{"formula": "TaSb₂ (101̄) on top of Ca₄As₂O (001)", "xc": "r²SCAN+rVV10", "remark": "this method failed a lab check: work of separation", "W_sep [J m-2]": 0.652}
{"formula": "Ir (001)/wurtzite-structured ZnO (101̄0) interface", "xc": "r²SCAN+rVV10", "remark": "this method failed a lab check: a work of adhesion's change between two substrates", "W_sep [J m-2]": 2.28, "work of adhesion (lesser of the work of separation and twice the metal surface energy) [J m-2]": 2.28, "equilibrium contact angle [deg]": 111}
{"formula": "P63/mmc BN(0001) on P-3c1 Mg4Ta2O9(0001)", "xc": "r²SCAN+rVV10", "W_sep [J m-2]": 0.519, "d_min (film–substrate) [angstrom]": 2.48, "interface dipole [eV]": -0.620}
{"formula": "Pt (100) on top of Cu (100)", "xc": "r²SCAN+rVV10", "W_sep [J m-2]": 4.10, "d_min (film–substrate) [angstrom]": 2.43, "CPD [eV]": 1.21}
{"formula": "K₂HgO₂ (101) on top of TiO₂ (100) [P4₂/mnm]", "xc": "r²SCAN+rVV10", "W_sep [J m-2]": 0.335, "d_min (film–substrate) [angstrom]": 2.85, "interface dipole [eV]": -2.15}
{"formula": "WC (101̄0) on top of LaMg₃ (110)", "xc": "r²SCAN+rVV10", "W_sep [J m-2]": 3.20, "d_min (film–substrate) [angstrom]": 2.16, "CPD [eV]": 1.72}
{"formula": "TaTe₂ (201̄) on top of Ru (101̄1), coincidence cell 3", "xc": "r²SCAN+rVV10", "W_sep [J m-2]": 1.95, "d_min (film–substrate) [angstrom]": 2.60, "CPD [eV]": -0.0617}
{"formula": "Fe (110)/rock salt-structured TaC (001) interface", "xc": "r²SCAN+rVV10", "W_sep [J m-2]": 3.40, "work of adhesion (lesser of the work of separation and twice the metal surface energy) [J m-2]": 3.40, "equilibrium contact angle [deg]": 78.7, "interlayer distance at the interface [angstrom]": 2.04}
{"formula": "cubic ZnS (110) on top of Y₆WO₁₂ (011̄2)", "xc": "r²SCAN+rVV10", "W_sep [J m-2]": 1.43, "d_min (film–substrate) [angstrom]": 1.96, "interface dipole [eV]": 3.24}
{"formula": "Sn (110) on top of TiAlN₂ (110) [rock salt (100)], coincidence cell 4", "xc": "r²SCAN+rVV10", "W_sep [J m-2]": 1.05, "d_min (film–substrate) [angstrom]": 2.78, "CPD [eV]": 1.96}
{"formula": "Fddd Ag2SO4(001) on Pm-3m BaSnO3(100), fit 3", "xc": "r²SCAN+rVV10", "W_sep [J m-2]": 0.953, "d_min (film–substrate) [angstrom]": 2.14, "interface dipole [eV]": 0.909}
{"formula": "Na₃OCl (100) on top of SrS (100)", "xc": "r²SCAN+rVV10", "W_sep [J m-2]": 1.37, "d_min (film–substrate) [angstrom]": 2.42, "interface dipole [eV]": -0.789}
{"formula": "C2/c LuNbO4(010) on R-3m BaNiF6(10-10)", "xc": "r²SCAN+rVV10", "W_sep [J m-2]": 0.572, "d_min (film–substrate) [angstrom]": 2.35, "interface dipole [eV]": 0.527}
{"formula": "P63/mmc PdTe(10-10) on F-43m ZnSe(110)", "xc": "r²SCAN+rVV10", "remark": "this method failed a lab check: work of separation", "W_sep [J m-2]": 0.575}
{"formula": "P63/mmc AlTi4N3(0001) on Fm-3m CeO2(111)", "xc": "r²SCAN+rVV10", "remark": "this method failed a lab check: work of separation", "W_sep [J m-2]": 3.67}
{"formula": "P63/mcm Y5Si3(10-10) on C2/m HgCdO2(100)", "xc": "r²SCAN+rVV10", "remark": "this method failed a lab check: work of separation", "W_sep [J m-2]": 4.29}